MgSb4Se7 in P-3m1
functional: r²SCAN+rVV10
crystallographic density Dx: 5.63 g cm⁻³
E_compound − E_competing phases: 24 meV/atom
crystal binding energy relative to isolated atoms: 3.12 eV per atom